DFT results

Calculations on CsYAu4 in P6/mmm, No. 191 with DFT (r2SCAN) yield a magnetization M of 0.00 μ_B/atom.
With DFT (r2SCAN), we obtain for Ti3TaSn2C3 in P21/m a magnetization M of 0.00 μ_B/atom.
With hybrid DFT (HSE06), we obtain for LiZn6Al17Te32 in P1 a magnetization M of 0.00 μ_B/atom.
Calculations on Nb6I13F in Cmc2_1, No. 36 with r2SCAN+rVV10 yield a magnetization M of 0.00 μ_B/atom.
Calculations on Th2CuAl2Si3 in P3m1, No. 156 with DFT (r2SCAN) yield a magnetization M of 0.00 μ_B/atom.
With DFT (r2SCAN), we obtain for CsLi11Nb12O24 in P-3, No. 147 a magnetization M of 0.00 μ_B/atom.
Calculations on tetragonal barium titanium oxide in P4mm, No. 99 with hybrid DFT (HSE06) yield a magnetization M of 0.00 μ_B/atom.
With DFT (r2SCAN), we obtain for Rb2AcF5 in Cmcm, No. 63 a magnetization M of 0.00 μ_B/atom.
With DFT (r2SCAN), we obtain for WPt in R-3m, No. 166 a magnetization M of 0.00 μ_B/atom.
Calculations on β-triberyllium dinitride with DFT (r2SCAN) yield a magnetization M of 0.00 μ_B/atom.
With r2SCAN+rVV10, we obtain for Mg12Zn3TcTe16 in I-43m, No. 217 (remark: the magnetic order is undecided) a magnetization M of 0.16 μ_B/atom.
With r2SCAN+U, we obtain for monoclinic WO3 in P21/c a magnetization M of 0.00 μ_B/atom.
Calculations on RbPt3In5Ga in R-3m, No. 166 with r2SCAN+rVV10 yield a magnetization M of 0.00 μ_B/atom.
Calculations on LiMg2AlO4 in Pmc2_1, No. 26 with DFT (r2SCAN) yield a magnetization M of 0.00 μ_B/atom.
Calculations on Cs2Ni3In5 in P6/mmm, No. 191 with r2SCAN+rVV10 yield a magnetization M of 0.00 μ_B/atom.
With DFT (r2SCAN), we obtain for Ba6Ti3Te2O18 in Immm, No. 71 a magnetization M of 0.00 μ_B/atom.
Calculations on Be3GePN5 in C2, No. 5 with DFT (r2SCAN) yield a magnetization M of 0.00 μ_B/atom.
With r2SCAN+rVV10, we obtain for Ta10S21 in Pmma, No. 51 a magnetization M of 0.00 μ_B/atom.
Calculations on KBa7Hf4Ta4O24 in P-43m, No. 215 with DFT (r2SCAN) yield a magnetization M of 0.00 μ_B/atom.
Calculations on Tl4BaV2O8 in R-3m, No. 166 with DFT (r2SCAN) yield a magnetization M of 0.00 μ_B/atom.
With r2SCAN+rVV10, we obtain for RaAg2GeS4 in P3_121, No. 152 a magnetization M of 0.00 μ_B/atom.
Measurements on Pd2MnGe (Fm-3m) find a saturation moment per atom of 0.8 μB. Calculations on Heusler Pd2MnGe in Fm-3m with DFT (r2SCAN) yield a magnetization M of 1.08 μ_B/atom.
With r2SCAN+U, we obtain for La15Cu16GaO48 in Cm, No. 8 a magnetization M of 0.00 μ_B/atom.
Calculations on Li2PrBO4 in I-42m, No. 121 with DFT (r2SCAN) (remark: 4f moments left out) yield a magnetization M of 0.00 μ_B/atom.
Calculations on LaPtN in I4/mmm with r2SCAN+rVV10 yield a magnetization M of 0.00 μ_B/atom.
Calculations on KCuIn2S4 in I-42m, No. 121 with DFT-PBEsol yield a magnetization M of 0.00 μ_B/atom.
With hybrid DFT (HSE06), we obtain for BaHfP2 in R-3m, No. 166 a magnetization M of 0.00 μ_B/atom.
Calculations on Sc2HfGa in P-3m1, No. 164 with DFT (r2SCAN) (remark: the magnetic order is undecided) yield a magnetization M of 0.21 μ_B/atom.
Calculations on Mg11Be12Al3Si23P47 in P1, No. 1 with LAK yield a magnetization M of 0.00 μ_B/atom.
Calculations on Sr7Ag7CuHg(AsO4)8 in P1, No. 1 with r2SCANh yield a magnetization M of 0.00 μ_B/atom.
Calculations on Pb2AcBr2F5 in P63/mmc with r2SCAN+rVV10 yield a magnetization M of 0.00 μ_B/atom.
With r2SCAN+rVV10, we obtain for CsHf2Ta5Bi in P4/nmm, No. 129 a magnetization M of 0.00 μ_B/atom.